Simulation summary

| Crystal | Space group | Case | measured | Theory | Remark | Result |
|---|---|---|---|---|---|---|
| AlGeTe3 | P-31m | - | - | PET-OMAD-S (machine-learned potential) | doubtful: it includes the strain energy of another functional's geometry | energy of formation -0.2 eV per atom |
| ZnTaNi2 | P4/mmm | - | - | LDA (VWN) | - | density of states within about 0.2 eV of the Fermi level 0.591 states/eV per atom |
| Ca$_{4}$Sn$_{2}$S$_{3}$O$_{5}$ | Pm | (001)-plane biaxial strain: +1% | - | r2SCAN | - | volume 18 Å³ per atom |
| B$_{2}$O$_{3}$-I | - | P31 starting geometry | formation enthalpy -1272.8 kJ/mol (α (hexagonal), single crystal) | MACE-MPA-0 (machine-learned potential) | - | energy of formation -2.5 eV per atom |